Calculated properties

At the PBEsol ΔSCF on r²SCAN+rVV10 geometries level, a C atom (bonded to O and Co, and to N of the surface; one of 2 alike) of intact adsorbed dicobalt hexacarbonyl tert-butylacetylene on clean β-Si₃N₄(0001) slab (adsorbate coverage of 0.67 per nm²) (remark: not checked against measurements; the surface is metastable, as it has a lower form; partly dissociated, with a bond stretched by over 18%; at best metastable, as a reacted form is lower; a bond of the surface opens; less sure, as electrons probably drifted into a level that the hole pulls down) shows a core-level C 1s binding-energy shift (relative to C bonded to O and Co in gaseous CCTBA, a mean over 6 such atoms) of -1.02 eV.

At the r²SCAN+rVV10//rev-vdW-DF2 level, CCCHCC* → CCCCC* + H* on I-precovered Al/Co-terminated CoAl(110) (3.3 I/nm²) (surface cell area 0.91 nm²) (remark: not checked against measurements; the slab's lower magnetic state isn't used) shows a reaction energy (each species adsorbed separately) of 0.50 eV.

According to rev-vdW-DF2 on r²SCAN+rVV10 geometries, the reaction Nb-O + H2 → Nb-H + H-O of one molecule with one Nb-O bond in Nb₂O₅ with an amorphous structure (at the bond giving the lowest saddle point located) (remark: barely checked against measurements; a learned potential made the glass; probably about 0.2 eV too low, to judge by coupled cluster on molecules; the search is unsure in glasses with a metal; reducing the cations instead may be far more favourable; the attacked bond doesn't fully break) has an activation barrier (from the molecule's lowest state beside the bond) of 0.63 eV.

At the r²SCAN+rVV10 level, the band of the symmetric Ga-N stretch of NH bonded to three Ga (7 modes per cell) on GaN(101̄0) with all Ga on-top sites singly occupied by OH and all N on-top sites by H (cell area 1.0 nm²) (remark: not checked against measurements; less sure, as it couples to atoms that were held) shows an infrared intensity (per cell, field normal to the surface) of 71 km/mol.

According to DFT-PBEsol, Fe (Im-3m) (in shear on (123) along [-1-11], other stresses relaxed) has a volume change (at 18.7% shear strain) of 1.5 %, a volume change (at 21% shear strain) of 1.7 % and a volume change (at 24.5% shear strain) of 2.1 %.

According to PBEsol at r²SCAN's lattice, an interstitial H atom neighboring a N-on-O substitution in hexagonal germanium oxide (charge +1, C1 symmetry, local vibrational mode: the highest of 3, mainly a stretch of N-H) has a harmonic wavenumber of 3065 cm-1.

According to ωB97M-V/SMD//B3LYP-D4, H₂O + ZrF₃(OSi(OH)₃) → Si(OH)₄ + ZrF₃(OH) (in water) (pure water as a continuum only, non-dissociated solutes at 1 mol/L) (remark: checked against only a few measurements) has a Gibbs energy of reaction at 25 °C of 2.9 kJ/mol and an electronic energy of reaction of 30.3 kJ/mol.

At the HISS level, V_Si near the SiO₂/4H-SiC(11̄00) interface (4H-SiC side of interface 1, depth 5.5 Å, site with 4 C neighbors) (remark: one site in one model; one charge is only metastable; the same calculation in HSE06 missed its lab check) shows a transition level above valence band of 4H-SiC (-3/-4) of 3.86 eV.

At the hybrid DFT (HSE06) level, a F-on-O substitution neighboring an Al-on-Zr substitution in baddeleyite (zirconium oxide) (charge +1, spin 1/2, on the O site with 3 Zr at a mean 2.09 Å, about C1 symmetry, nucleus: O with 3 Zr at 2.05 to 2.17 Å, 2.74 Å from the atom with the most spin) (remark: a lower, rearranged state exists) shows a principal ¹⁷O hyperfine value (smallest in size) of 1.03 MHz, a principal ¹⁷O hyperfine value (middle in size) of 1.24 MHz, a principal ¹⁷O hyperfine value (largest in size) of -23.0 MHz and a core-polarization part of the isotropic ¹⁷O hyperfine coupling of 6.71 MHz.

At the DFT (r2SCAN) level, the 15 O atoms (those within 4 Å of the defect) at an O vacancy holding one H (charge -1; as H on metal; the missing O was bonded to 3 In and 1 Ga; nearest metals In at 1.8 Å, Ga at 1.9 Å, In at 2.4 Å, In at 2.8 Å and In at 3.4 Å) in In-Ga-Zn oxide (amorphous, 10:1:1 metal atomic ratio) (remark: not checked against measurements; a learned potential made the glass; it may ionize in a larger cell; metals trap two of the electrons, and in HSE06 such forms are almost never as stable as charge +1; without the cell's charged background, about 0.2 eV higher per unit of positive charge) shows a mean initial-state O 1s binding-energy shift (relative to the same atoms without the defect) of -0.12 eV.

At the PBEsol ΔSCF on r²SCAN+rVV10 geometries level, a surface Al atom (bonded to 9 Al, and to Mo of the adsorbate; 0.1 Å below the adsorbate-free surface's top heavy atom) beside intact adsorbed MoCl5 on bare Al(111) (coverage 0.91 per nm²) (remark: its lab check passed, but had no case like this; may be in another magnetic state) shows a core-level Al 2p3/2 binding energy (from the Fermi level, calibrated to one measured line) of 71.65 eV and a core-level Al 2p3/2 binding-energy shift (relative to the substrate's own line) of -1.00 eV.

According to CCSD(T)//ωB97X-D3(BJ), the gas-phase dissociative electron attachment e⁻ + AlCl2(StBu) → AlCl2⁻ + StBu (remark: not checked against measurements) has a thermochemical threshold energy at 0 K of 1.53 eV.

At the LAK on r²SCAN geometries level, an O atom (bonded to 3 In; 3.64 Å from the defect) at interstitial H (charge +1; as a hydroxyl; nearest metals In at 2.5 Å, In at 2.7 Å, In at 2.9 Å, In at 3.2 Å and In at 3.3 Å) in amorphous indium-gallium oxide (3:1 In:Ga) (remark: such values missed their lab check; a learned potential made the glass) shows a quadrupole coupling C_Q of ¹⁷O of 4.57 MHz.

According to binary-encounter-Bethe (BEB) theory on G0W0 levels//ωB97X-D3(BJ), gaseous Ti(NMe2)(OH) (name: (dimethylamido)(hydroxo)titanium) (remark: not checked against measurements) has a total electron-impact ionization cross section at 8 eV of 0.282 Å², a total electron-impact ionization cross section at 10 eV of 0.959 Å², a total electron-impact ionization cross section at 12 eV of 1.81 Å², a total electron-impact ionization cross section at 15 eV of 3.46 Å², a total electron-impact ionization cross section at 20 eV of 6.67 Å² and a total electron-impact ionization cross section at 30 eV of 11.1 Å².

According to ωB97M-V/SMD//B3LYP-D4, Al-O bond breaking by H₂PO₄⁻(aq) in Al₂O₃ modeled as an Al(OH)₂(H₂O)-OAl(OH)₂(H₂O) cluster (plus 3 explicit H2O, etchant conc. 1 M, route beginning with attachment of the incoming group to the metal) (remark: this method missed its lab check; the metal has fewer neighbors than in many solids, so may react far more easily than its film; the metal may hold too few waters; ωB97M-V's barriers on metals are below measured ones; forms with a further bridge, which can be much lower, were left out) has a Gibbs energy barrier at 25 °C (largest rise from the reactants or any minimum reached first) of 33.6 kJ/mol and a log10 of the Eyring rate per bond in s⁻¹ (25 °C, 1 mol/L of etchant) of 6.9.

According to PBEsol on r²SCAN geometries, an interstitial Fe atom in W₂C (tungsten semicarbide) (P3̄1m) (remark: not checked against measurements) has a solution energy (against bulk Fe) of 2.92 eV.

At the B3LYP-D4/C-PCM level, the second intermediate in the aqueous cleavage of the Ta-O bond of TaO(OH)2-OTaO(OH)2 (a cluster model of Ta2O5) by oxalic acid (3 further explicit waters, etchant at 1 mol/L, a path on which the metal first binds the new group; at this point: with the bond whole and a new group other than water on the metal) shows a Ta-O distance (bond to the leaving group) of 1.889 Å.

At the optB88-vdW//rev-vdW-DF2 level, CH₃OH* dissociation to CH₃O* and H* on the Rh(111) surface at a Cp precoverage of 1.9 nm⁻² (surface cell area 1.57 nm²) (remark: the same calculation in rev-vdW-DF2 missed its lab check on clean surfaces' barriers) shows an activation barrier from the adsorbed reactant of 0.70 eV and a reverse activation barrier from the separately adsorbed products of 0.77 eV.

At the DD-r²SCAN level, an Ir-on-Si substitution in zinc-blende SiGe (atomically ordered alloy, net magnetization 1 μB/cell (q = 0), 0 μB/cell (q = -1)) (remark: the same atoms are lower as another defect; the spin is unsure; such barriers missed their lab check, and real ones can be far lower) shows a Marcus capture barrier (electron capture at charge 0) of 0.01 eV and a Marcus capture barrier (hole capture at charge -1) of 0.72 eV.

According to DFT (r2SCAN), an O atom (neighbours Ga at 1.81 Å (which has 4 O), Ga at 1.82 Å (4 O); 3.42 Å from the defect) at an O vacancy with one H 2.1 Å away (charge -1; as H on metal; the missing O was bonded to 1 In, 1 Ga and 1 Zn; the metals nearest to the vacant site are Zn at 1.5 Å, Ga at 1.6 Å, In at 2.4 Å, Ga at 3.1 Å and Zn at 3.3 Å) in In-Ga-Zn oxide (amorphous, 1:3:2 metal atomic ratio) (remark: not checked against measurements; a learned potential made the glass; the structure isn't a minimum in HSE06; metals trap two of the electrons, and in HSE06 such forms are almost never as stable as charge +1; without the cell's charged background, about 0.2 eV higher per unit of positive charge; with the core hole its sign may differ) has an initial-state O 1s binding-energy shift (relative to its element's mean in the defect-free film) of -0.78 eV and an initial-state O 1s binding-energy shift (relative to the same atom without the defect) of -0.35 eV.

At the r²SCAN+rVV10 level, the band of the antisymmetric Ga-O stretch of OH bonded to Ga (one mode per cell) at the reacting site before the step Ga-O-H* + HfCl4 → Ga-O-HfCl3* + HCl (earlier: GaMe3 binds at O-H and loses Me as CH4, then H2O replaces the grafted group's Me with OH, releasing CH4 (twice)) on SiO₂(101) (α-cristobalite, 4.9 single silanols/nm²) (cell area 1.6 nm²) (remark: such values missed their lab check in r2SCAN+rVV10; less sure, as it couples to atoms that were held) shows a harmonic wavenumber of 676 cm-1.

At the LDA + Kubo-Greenwood on PBEsol geometries level, random substitution of tungsten by niobium in W (wolfram) (Im3̄m) (N_defects/N_sites = 6.0/100, static ions, directional average) (remark: the extrapolation to zero broadening is over 20% unsure; spin-orbit coupling, which is left out, would probably raise it) shows a residual resistivity of 1.5 μΩ cm and a residual resistivity per defect concentration of 0.25 μΩ cm per % of sites.

At the hybrid DFT (HSE06) level, a Ti-on-Si substitution neighboring a S-on-C substitution in 4H-carborundum (4H polytype, charge +1, spin 1/2, on the quasi-cubic site of C and the quasi-cubic site of Si, about Cs symmetry, nucleus: S with 3 Si at 2.17 to 2.19 Å and 1 Ti at 2.39 Å, part of the defect, 2.39 Å from the atom with the most spin) (remark: not fully relaxed; the isotropic part lacks core polarization) shows an isotropic ³³S hyperfine coupling a of -10.1 MHz and an axial ³³S hyperfine coupling b (A∥ = a + 2b) of 0.26 MHz.

According to HSE06 on r²SCAN geometries, an In atom (with a share of the trapped electrons; neighbours O at 2.11, 2.18 and 2.20 Å; nearest metal Zn at 2.90 Å; 1.57 Å from the defect) at an O vacancy (charge 0; the missing O was bonded to 2 In and 2 Zn; nearest metals In at 1.6 Å, Zn at 1.9 Å, In at 2.2 Å, Zn at 2.7 Å and In at 3.8 Å) in amorphous indium-zinc oxide (5:1 In:Zn) (remark: such values missed their lab check, which had only other elements; a learned potential made the glass; it may ionize in a larger cell) has a quadrupole coupling C_Q of ¹¹⁵In of -140 MHz and a field-gradient asymmetry η of 0.73.

According to DFT-PBEsol, an SnS-type monolayer of PbSnSe₂ (Sn and Se above, Pb and Se below) (optimized from a polar starting geometry) (remark: not checked against measurements) has a valence band maximum relative to the vacuum above of -4.451 eV.

According to DFT (LDA), Li/P co-substituted wurtzite GaN with cation-site fractions of 12.5% Li and 12.5% P (0 GPa, one Ga₃₆Li₆P₆N₄₈ quasirandom supercell, spatially uniform +P to −P switching through P6_3/mmc) (remark: not checked against measurements) has a switching barrier of 341.7 meV per formula unit and an energy of the reversed state relative to the start, with the dopants left in place of 46.9 meV per formula unit.

According to DFT (r2SCAN), Cu substituting for Si at the coincidence interface of tetragonal MoSi2(110) with Ta-terminated WC-type TaN(0001) (most stable site, one solute atom per 0.71 nm², matched at 4:9 surface cells, rotated by 0.1°, TaN strained by 2.8% and 2.5%) (remark: an idealized interface, with no sites tried inside the TaN) has a shortest Cu-Si distance from the solute of 2.41 Å, a shortest Cu-Ta distance from the solute of 2.65 Å, a shortest Cu-Mo distance from the solute of 2.72 Å, a Bader charge of the Cu solute of -0.34 e, a Hirshfeld magnetic moment of the Cu solute of 0.00 μB and a Voronoi volume of the Cu solute of 14.1 Å³.

According to a mean-field microkinetic model on r²SCAN+rVV10//rev-vdW-DF2 (worse than guessing on published processes), thermal ALD of NiSi on Ni/Si-terminated NiSi(010) (axes b < a < c) from NiCp(NO), then SiH2I2 (doses: 10 Pa for 2 s then 100 Pa for 10 s, with 5 s purges) (remark: this model missed its lab check; growth from the precursor alone may be false; the model has no sink for the precursor's carbon, so any that stays limits growth; some by-products' volatility is assumed; no growth of NiSi, with solid Si3N4 favoured; that may be false, as this functional puts deposition too far uphill) has a net Ni growth per cycle (100 °C) of 0.00 atoms/nm², a net Si growth per cycle (100 °C) of 0.0053 atoms/nm², a net Ni growth per cycle (200 °C) of 0.00 atoms/nm², a net Si growth per cycle (200 °C) of 0.00 atoms/nm², a net Ni growth per cycle (300 °C) of 0.00 atoms/nm² and a net Si growth per cycle (300 °C) of 0.0053 atoms/nm².

At the optB88-vdW//rev-vdW-DF2 level, the reaction Ru(dmpd)2* → Ru(CH3C(CH)CHC(CH2)CH3)(dmpd)* + H* on Ru(0001) precovered with 5.0 H per nm² (1.59 nm² cell, dmpd: 2,4-dimethylpentadienyl) (remark: the same calculation in rev-vdW-DF2 missed its lab check on clean surfaces' barriers; the search may have missed a lower arrangement of the layer; any barrier to entering the layer is left out) shows an energy of the transition state relative to the gas-phase reactant of -1.03 eV.

According to hybrid DFT (HSE06), a P-on-Si substitution neighboring a P-on-Si substitution in Si₂N₂O (disilicon dinitride oxide) (Cmc2₁) (charge +1, spin 1/2, about C1 symmetry, nucleus: P with 3 N at 1.66 to 1.67 Å, part of the defect and with the most spin) (remark: this charge is never the stable one) has a net spin on the atom (in its Voronoi cell) of 0.470 electrons, a net s spin on the atom (in its PAW sphere) of 0.157 electrons, a net p spin on the atom (in its PAW sphere) of 0.239 electrons and a net d spin on the atom (in its PAW sphere) of 0.006 electrons.

According to HISS, N on S's site in zinc-blende ZnS (F-43m) (net spin 1 μB at charge 0 and 0 μB at charge -1) (remark: one vibration describes it poorly; from an extrapolated curve; such values missed their lab check) has a Huang Rhys factor (charge 0, from the geometry of charge -1) of 61.

According to hybrid DFT (HSE06), Ag on Ti's site in tetragonal PbTiO3 (P4mm) (remark: this charge state isn't settled) has a distance from the Ag atom to its nearest neighbour, O (charge -2) of 2.13 Å, a displacement of the Ag atom from the lattice site (charge -2) of 0.03 Å, a distance from the Ag atom to its nearest neighbour, O (charge -3) of 2.16 Å and a displacement of the Ag atom from the lattice site (charge -3) of 0.34 Å.